| Crystal | Case | Method | Remark | Result |
|---|---|---|---|---|
| a-SiO₂ slab with 4.1 surface OH per nm² | reaction O-H* + HfCp(NMe2)3 → O-Hf(C5H5)(NMe2)2* + HNMe2 (HfCp(NMe2)3 = (cyclopentadienyl)tris(dimethylamido)hafnium) at a full inhibitor layer of CF3COOH (bound by CF3COOH + OH* → C2O2F3* + H2O; 3.4 per nm²), less one molecule per cell,, simulation cell cross-section 1.45 nm² | optB88-vdW//r2SCAN+rVV10 | not checked against measurements; one patch of a glass that a learned potential made; the slab has a lower form | transition-state energy referenced to the reactants at infinite separation -1.13 eV; shift of the transition-state energy by the inhibitor, inhibited less uninhibited surface, each at its best site 0.77 eV; ΔEr for forming the adsorbed products from the non-interacting reactants -1.51 eV; reaction energy including product desorption, relative to the separated reactants -1.19 eV |
| adsorbate-free (111) surface of CoSi₂ whose outermost trilayer is Si-Co-Si | reaction Ru(tmm)(CO)3 → Ru(tmm)(CO)2* + CO* (with further changes of bonds; Ru(tmm)(CO)3 = tricarbonyl(trimethylenemethane)ruthenium), at a gas pressure of 10 Pa, in a 1.10 nm² simulation cell | transition-state theory on optB88-vdW//r2SCAN+rVV10 | r2SCAN+rVV10 missed its lab check on sticking probabilities; a higher saddle may lie on the way; a lower path may exist; a lower, reacted state exists; other bonds change too | log10 of the backward rate constant (s⁻¹) at 250 °C 3.5 |
| Si₀.₅Ge₀.₅(100) carrying OH on the Si and H on the Ge of each dimer, alternately on either side of the row | reaction O-H* + RuO4 → O-RuO3(OH)*, simulation cell cross-section 1.22 nm² | r2SCAN+rVV10 | one random arrangement of the alloy | H–O separation at the saddle point for the bond that forms 1.15 Å; Ru–O separation at the saddle point for the bond that forms 2.69 Å; O–H separation at the saddle point for the bond that breaks 1.27 Å; TS imaginary frequency (lower bound) 896 cm-1 |
| bare (100) face of TiN | reaction C8H17S* + H2 → OctSH + H* at a full inhibitor layer of 1-octanethiol (bound by OctSH → C8H17S* + ½ H2; 5.6 per nm²), simulation cell cross-section 1.78 nm² | RPBE//r2SCAN+rVV10 | r2SCAN+rVV10 missed its lab check on layers' densities and losses | ΔEr for forming the adsorbed products from the non-interacting reactants 1.14 eV; reaction energy including product desorption, relative to the separated reactants -0.84 eV; ΔEr for non-interacting reactants going to non-interacting products, with the surface annealed -0.94 eV; desorption energy E_des of the gas-phase product -1.98 eV |
| clean (0001) facet of Ru | reaction Ru(acac)2(CO)2 → Ru(acac)2(CO)* + CO* (Ru(acac)2(CO)2 = bis(acetylacetonato)dicarbonylruthenium) at a full inhibitor layer of butanethiol (bound by BuSH → C4H9S* + ½ H2; 5.7 per nm²), simulation cell cross-section 1.57 nm² | optB88-vdW//r2SCAN+rVV10 | not checked against measurements; a surface atom is drawn up, over an unknown barrier; from a constrained structure, not a true saddle | transition-state energy referenced to the reactants at infinite separation 4.83 eV; ΔE‡ (from the adsorbed state) 5.64 eV; shift of the transition-state energy by the inhibitor, inhibited less uninhibited surface, each at its best site 7.70 eV |
| bare cubic TaN(100), distorted | reaction HfCl4 → HfCl3* + Cl* at a full inhibitor layer of acetic acid (bound by AcOH → C2H3O2* + ½ H2; 5.2 per nm²), 1.54 nm² cell | rev-vdW-DF2//r2SCAN+rVV10 | not checked against measurements; the ideal slab's distortion is peculiar to this cell | transition-state energy referenced to the reactants at infinite separation 1.74 eV; ΔEr for forming the adsorbed products from the non-interacting reactants 1.65 eV |
| bare W(110) | reaction Hf(NMe2)4 → C8H23HfN4* + H* (by C-H scission; Hf(NMe2)4 = tetrakis(dimethylamido)hafnium) at a full inhibitor layer of butanethiol (bound by BuSH → C4H9S* + ½ H2; 6.1 per nm²), 1.48 nm² cell | rev-vdW-DF2//r2SCAN+rVV10 | not checked against measurements; from a constrained structure, not a true saddle | transition-state energy referenced to the reactants at infinite separation 7.02 eV; ΔE‡ (from the adsorbed state) 7.43 eV; shift of the transition-state energy by the inhibitor, inhibited less uninhibited surface, each at its best site 10.06 eV |
| a-TiO₂ slab with 4.1 surface OH per nm² | TiCl4 adsorbed on a full inhibitor layer of acetylacetone (enol) (bound by Hacac + OH* → C5H7O2* + H2O; 2.0 per nm²), less one molecule per cell,, simulation cell cross-section 1.46 nm² | HSE06-D3(BJ)//r2SCAN+rVV10 | not checked against measurements; a better pose may have been missed; one patch of a glass that a learned potential made | molecular adsorption energy (negative if bound) -1.22 eV |
| clean (111) facet of Cu | bis(cyclopentadienyl)dimethylhafnium adsorbed on a full inhibitor layer of pyridine (bound by pyridine → C5H4N* + ½ H2; 4.7 per nm²), less one molecule per cell,, simulation cell cross-section 1.48 nm² | transition-state theory on optB88-vdW//r2SCAN+rVV10 | not checked against measurements; with estimated vibrations | kB T² d ln k_des/dT for molecular desorption at 250 °C 0.78 eV; log10(k_des/s⁻¹) for molecular desorption at 150 °C 8.5; log10(k_des/s⁻¹) for molecular desorption at 250 °C 10.3; log10(k_des/s⁻¹) for molecular desorption at 350 °C 11.5 |
| chlorinated m-HfO₂(-111) (2.3 terminal Cl/nm², 6.9 bridging Cl/nm²) | tricarbonyl(trimethylenemethane)ruthenium adsorbed, at a gas pressure of 10 Pa, in a 1.31 nm² simulation cell | transition-state theory on optB88-vdW//r2SCAN+rVV10 | not checked against measurements; includes the strain of a crowded layer | common logarithm of the fraction of sites occupied by the intact molecule at equilibrium at 250 °C, disregarding reactions -7.8 |
| bare Mo(110) | reaction [O]* + Mo(CO)6 → [O]Mo(CO)5* + CO at a full inhibitor layer of acetic acid (bound by AcOH → C2H3O* + O* + ½ H2; 3.9 per nm²), 1.54 nm² cell | optB88-vdW//r2SCAN+rVV10 | not checked against measurements | ΔEr for forming the adsorbed products from the non-interacting reactants -0.52 eV; reaction energy including product desorption, relative to the separated reactants 0.34 eV |
| bare Cu(100) vs. a-SiO₂ (4.1 OH/nm²) | initial uptake of tetrakis(ethylmethylamido)hafnium with no inhibitor, at 10 Pa precursor | transition-state theory on r2SCAN+rVV10 (no better than guessing on published processes) | this method missed its lab check on sticking probabilities; first steps on ideal surfaces, not a film's selectivity; one patch of a glass that a learned potential made; the slab has a lower form; this approach missed its lab check on selectivity; uptake on Cu(100) may be too high; uptake on SiO2 may be too high | orders of magnitude by which uptake on Cu(100) is faster than on SiO₂ at 350 °C 0.0 |
| a-Al₂O₃ slab with 7.2 surface OH per nm² | reaction SiCl4 → SiCl3* + Cl* (with one of the surface's OH pulled off it and onto the Si in the product's settled form, so that the unit has no bond to the surface), simulation cell cross-section 1.11 nm² | r2SCAN+rVV10 | this method missed its lab check on barriers; a higher saddle may lie on the way; includes a surface proton's move; one patch of a glass that a learned potential made; other bonds change too; the slab has a lower form | ΔE‡ (from the adsorbed state) 0.20 eV |
| bare W₂N(001) with the tetragonal β-Mo₂N structure | reaction Ru(tmm)(CO)3 → C7H5O3Ru* + H* (by C-H scission, on the surface's metal atoms; Ru(tmm)(CO)3 = tricarbonyl(trimethylenemethane)ruthenium), simulation cell cross-section 1.46 nm² | optB88-vdW//r2SCAN+rVV10 | not checked against measurements; its electronic state is in doubt; the slab has a lower form | reaction energy from the separated reactants to the adsorbed products, with the surface annealed -4.35 eV |
| H-passivated Ge(100)-2×1 with each dimer atom bonded to one H | reaction Ge-H* + AsH3 → Ge-AsH2* + H2, at a gas pressure of 10 Pa, in a 1.28 nm² simulation cell | transition-state theory on ωB97M-V//r2SCAN+rVV10 | r2SCAN+rVV10 missed its lab check on sticking probabilities; a lower path may exist | log10 of the site-normalised net rate (s⁻¹) at 150 °C, parallel reactions not considered -23.3; log10 of the site-normalised net rate (s⁻¹) at 250 °C, parallel reactions not considered -18.5; log10 of the site-normalised net rate (s⁻¹) at 350 °C, parallel reactions not considered -15.2; log10 of the site-normalised net rate (s⁻¹) at 450 °C, parallel reactions not considered -12.8 |
| amorphous Si₃N₄ film surface with NH₂ and NH site densities of 4.3 and 4.3 nm⁻², respectively | reaction N-H* + HfCl4 → N-HfCl3* + HCl at a full inhibitor layer of (3-aminopropyl)triethoxysilane (bound by APTES → SiC9H22NO3* + H*; 1.7 per nm²), less one molecule per cell,, at a gas pressure of 10 Pa, in a 1.16 nm² simulation cell | transition-state theory on HSE06-D3(BJ)//r2SCAN+rVV10 | not checked against measurements; an unconfirmed saddle; its edge-sharing tetrahedra may be unusually reactive; one patch of a glass that a learned potential made; the separated products may be too high; the slab has a lower form; with estimated vibrations | log10 of the site-normalised net rate (s⁻¹) at 150 °C, parallel reactions not considered 0.1; log10 of the site-normalised net rate (s⁻¹) at 250 °C, parallel reactions not considered 3.2; log10 of the site-normalised net rate (s⁻¹) at 350 °C, parallel reactions not considered 4.1 |